Computed values

When a neutral Se antisite on the Sb site in SbSeCl in P2₁/m (vs. pure elements, 24 atoms/cell) is calculated with rev-vdW-DF2 (remark: doubtful: it includes the strain energy of another functional's geometry), the E_f is 1.74 eV.
We ran HSE06+D3(BJ) on a neutral Te antisite on the Sn site (site 3 of 3) in ZrSn₃S₇Te in P3m1 (vs. pure elements, 36 atoms/cell) (remark: doubtful: it includes the strain energy of another functional's geometry) and found that its E_f is 1.94 eV.
When a neutral Pd antisite on the Sn site (site 2 of 2) in intermetallic TiPd₁₂Sn₃ in P4/mmm (vs. pure elements, 32 atoms/cell) is calculated with r²SCAN, the E_f is 1.78 eV.
When a neutral vacancy on the N sublattice in spinel SnGe₂N₄ (vs. pure elements, 28 atoms/cell) is calculated with DFT-LDA (remark: doubtful: it includes the strain energy of another functional's geometry), the E_f is 2.42 eV.
We ran DFT-LDA on a neutral vacancy on the Se sublattice (site 1 of 5) in ordered Sn₀.₆Ge₀.₄Se₂ in P3̄m1 (vs. pure elements, 45 atoms/cell) (remark: doubtful: it includes the strain energy of another functional's geometry) and found that its E_f is 1.48 eV.
We ran TM on a neutral vacancy on the Ru sublattice in potassium ruthenium oxide (KRuO₃) in R3̄ (vs. pure elements, 70 atoms/cell) (remark: doubtful: it includes the strain energy of another functional's geometry) and found that its E_f is 4.06 eV.
We ran r²SCAN on a neutral H interstitial in CsH₂N in P1 (vs. pure elements, 52 atoms/cell) and found that its E_f is 0.67 eV.
We ran PET-OMat-S (machine-learned potential) on a neutral Ti vacancy in TiMnFe2Ir2Al2 in P-4m2 (32-atom cell, from the pure elements) and found that its E_f is 4.12 eV.
We ran PET-OMAD-S (machine-learned potential) on a neutral vacancy on the Ta sublattice in calcium zirconium tantalum nitride (Ca₃ZrTa₃N₈) in R3̄m (vs. pure elements, 30 atoms/cell) and found that its E_f is 9.94 eV.
We ran HSE on a neutral vacancy on the O sublattice (site 2 of 3) in ferrous sulfate (FeSO₄) in Pmn2₁ (vs. pure elements, 24 atoms/cell) (remark: not the ground state) and found that its E_f is 2.56 eV.
When a neutral Cu-on-Nb antisite in NbRu2Cu in P4/mmm (32-atom cell, from the pure elements) is calculated with PET-OMat-S (machine-learned potential), the E_f is 2.20 eV.
We ran HSE on a neutral Pt antisite on the Rh site in intermetallic Rh₂PtIn in P4/mmm (vs. pure elements, 32 atoms/cell) (remark: doubtful: it includes the strain energy of another functional's geometry) and found that its E_f is -0.25 eV.